DFT results

orthorhombic As2 I2 Nb1 Sb1 in #44 was studied in PET-OMAD-S (machine-learned potential), where its lowest optical-branch frequency at the BZ center (negative for an imaginary mode) equals 41.63 cm-1.
Within HSE06@PBE, 2H-silicon carbide (+0.5% uniaxial strain parallel to [0001]) is found to have a calculated VBM–CBM gap of 3.19 eV. When unstrained SiC (2H, P63mc) is measured, the band gap is 3.2 eV.